Formula; Space group; Case; Functional; Remark; Result; expt.
Nb2Ni5; Ibam, #72; -; r²SCAN; -; "width of the hyperbolic range of photon energy 0.00 eV; chroma C* 1; lightness L* 83; redness a* 0.00; yellowness b* 1; least plasma energy over polarisations 2.30 eV"; -
AlGeTe3; R-3, #148; -; r²SCAN+D4; -; volume 29.8 Å³/atom; -
BeHgGe2As4; I-4; (101) surface; r²SCAN; may be polar; surface energy 0.70 J/m2; -
spinel CuRh2S4; Fd-3m; -; r²SCAN; -; "phonon-limited resistivity at 300 K along the best direction in r2SCAN 206.59 μΩ cm; ratio of the highest to the lowest resistivity by direction in r2SCAN 1.00; phonon-limited resistivity at 77 K by Ziman's formula in r2SCAN 31.41 μΩ cm; rise of the phonon-limited resistivity with temperature at 300 K in r2SCAN 0.374 % per K; Drude lifetime of the electrons at 300 K in r2SCAN 6.6 fs; plasma energy in r2SCAN 1.90 eV"; -
ZnAlSbTe; R3m, #160; -; r²SCAN+rVV10 for the defects, against the other code's G0W0 band edges; -; "p-type doping limit above G0W0's valence-band top 0.53 eV; n-type doping limit below G0W0's conduction-band bottom 0.51 eV"; -
In5S5Cl; P21/m; -; HSE06 with spin-orbit coupling where it matters, averaged at 300 K, over all directions; -; mean hole mass in HSE06 1.21 mₑ; -
Bi7Ta3O18; C2/m; -; r²SCAN; -; "density 9.33 g/cm³; energy above competing phases 4 meV/atom; cohesive energy 5.27 eV/atom"; Bi7Ta3O18 (phase not stated): density = 9.395 g/cm³ (from XRD lattice parameters)
Y2Ni3Si5; Ibam, #72; (010) facet, non-spin-polarized; r²SCAN; -; work function 4.31 eV; -
CrSbO4; I41md, #109; temperature: 300, mass of: Sb, mass: 180.9; Boltzmann equation in r²SCAN, with Sb's mass set to 180.9; without scattering by spins; "mean lattice thermal conductivity at 300 K by the Boltzmann equation in r2SCAN, with one element's mass changed 34.82 W/(m K); lattice thermal conductivity in its best direction at 300 K by the Boltzmann equation in r2SCAN, with one element's mass changed 40.41 W/(m K); lattice thermal conductivity in its worst direction at 300 K by the Boltzmann equation in r2SCAN, with one element's mass changed 32.03 W/(m K); ratio of the best direction's lattice thermal conductivity to the worst's at 300 K by the Boltzmann equation in r2SCAN, with one element's mass changed 1.26; mean lattice thermal conductivity with one isotope of each element at 300 K by the Boltzmann equation in r2SCAN, with one element's mass changed 35.30 W/(m K); lattice thermal conductivity along a at 300 K by the Boltzmann equation in r2SCAN, with one element's mass changed 32.03 W/(m K)"; -
LaNb2O6; C2/m, #12; (20-1) facet; r²SCAN; -; surface energy 0.57 J/m2; -
PrRu3B2; P6/mmm, #191; -; r²SCAN; -; phonon-limited resistivity at 300 K along the best direction in r2SCAN, with any correction for spin-orbit coupling 25.16 μΩ cm; -
BiCuP2Se6; R-3, #148; -; r²SCAN+rVV10; -; bulk modulus 28 GPa; -
AgCrO4; P-1, #2; -; r²SCAN+U; without scattering by spins; "lattice thermal conductivity along a at 300 K by the Boltzmann equation in r2SCAN+U 2.09 W/(m K); lattice thermal conductivity along b at 300 K by the Boltzmann equation in r2SCAN+U 2.08 W/(m K); lattice thermal conductivity along c at 300 K by the Boltzmann equation in r2SCAN+U 1.72 W/(m K); lattice thermal conductivity in its best direction at 300 K by the Boltzmann equation in r2SCAN+U 3.62 W/(m K); mean lattice thermal conductivity with one isotope of each element at 300 K by the Boltzmann equation in r2SCAN+U 2.37 W/(m K)"; -
Ca2Pd2Bi; P4/mbm, #127; (201) facet; r²SCAN; -; work function 3.45 eV; -
KNb2S4; Imm2; -; r²SCAN; -; energy of formation -1.43 eV/atom; -
Sc2Ir; Fd-3m, #227; -; Meep, on r²SCAN; -; "wire-grid extinction ratio at 365 nm 32.4 dB; wire-grid transmittance at 365 nm 65 %"; -
Ti4SiN3; P63/mmc, #194; -; r²SCAN; -; "root-mean-square Fermi velocity 4.29 10⁵ m/s; plasma frequency along a 4.33 eV; plasma frequency along b 4.33 eV; plasma frequency along c 4.46 eV"; -
PdB2O4; I-42d, #122; (210) facet; r²SCAN; -; surface energy 1.28 J/m2; -
MgSnSb2; I-42d; -; Boltzmann equation in r²SCAN+rVV10; -; "share of the lattice thermal conductivity that is tunnelling between modes at 300 K by the Boltzmann equation in r2SCAN 0.97 %; ratio of the best direction's lattice thermal conductivity to the worst's at 300 K by the Boltzmann equation in r2SCAN 1.01; lattice thermal conductivity in its worst direction at 300 K by the Boltzmann equation in r2SCAN 7.88 W/(m K); mean width of the phonons, as a share of their frequency, at 300 K by the Boltzmann equation in r2SCAN 0.93 %; mean lattice thermal conductivity at 300 K by the Boltzmann equation in r2SCAN 7.90 W/(m K)"; -
CeOs2Si2; I4/mmm, #139; -; r²SCAN; -; "shear modulus 91 GPa; Young's modulus 229 GPa"; -
Mg4ZnS5; R3m; -; Boltzmann equation in the hybrid HSE06; -; "share of the lattice thermal conductivity that is tunnelling between modes at 300 K by the Boltzmann equation in HSE06 1.27 %; ratio of the best direction's lattice thermal conductivity to the worst's at 300 K by the Boltzmann equation in HSE06 2.02; lattice thermal conductivity in its worst direction at 300 K by the Boltzmann equation in HSE06 9.97 W/(m K); mean width of the phonons, as a share of their frequency, at 300 K by the Boltzmann equation in HSE06 0.90 %; mean lattice thermal conductivity at 300 K by the Boltzmann equation in HSE06 16.73 W/(m K); mean lattice thermal conductivity in HSE06 at 300 K in grains of 20 nm 5.17 W/(m K)"; -
CaCu2O4; I41/a, #88; -; r²SCAN; -; lattice thermal conductivity in its best direction at 300 K by the Boltzmann equation in r2SCAN 20.00 W/(m K); -
Y6Ga2N; Fm-3m, #225; -; r²SCAN; -; energy of formation -0.69 eV/atom; -
Ti3Ni4Al2; I4/mmm; -; r²SCAN; -; bulk modulus 163 GPa; -
ThCo2Al10; Cmcm, #63; -; r²SCAN; -; "density 5.08 g/cm³; energy above competing phases 18 meV/atom; cohesive energy 4.29 eV/atom; states at Fermi level 0.41 per eV per atom"; -
Pd7Ga; Fm-3m, #225; -; r²SCAN; -; net moment 0.00 μB/atom; -
Ba6ZrS8; Fm-3m; (110) surface; r²SCAN; -; surface energy 0.70 J/m2; -
ordered Cd0.8Zn0.2Se; R3m, #160; -; Boltzmann equation in r²SCAN+rVV10; -; "share of the lattice thermal conductivity that is tunnelling between modes at 300 K by the Boltzmann equation in r2SCAN 3.33 %; ratio of the best direction's lattice thermal conductivity to the worst's at 300 K by the Boltzmann equation in r2SCAN 1.13; lattice thermal conductivity in its worst direction at 300 K by the Boltzmann equation in r2SCAN 3.73 W/(m K); mean width of the phonons, as a share of their frequency, at 300 K by the Boltzmann equation in r2SCAN 2.34 %; mean lattice thermal conductivity at 300 K by the Boltzmann equation in r2SCAN 4.06 W/(m K)"; -
La3Bi2Te; Immm, #71; -; GGA-PBEsol; -; resistivity at 300 K of a square wire 8 nm wide 44.3 μΩ cm; -
MoCr3; Cmcm, #63; (110) facet; r²SCAN; -; work function 4.02 eV; -
GaO; Imm2, #44; -; r²SCAN+rVV10; -; energy of formation -1.74 eV/atom; -
ordered Sn0.25Ge0.5Si0.25; I-42d, #122; -; r²SCAN's bands fitted to HSE06's (with spin-orbit coupling); -; band gap of the bands used, in HSE06 with spin-orbit coupling 0.92 eV; -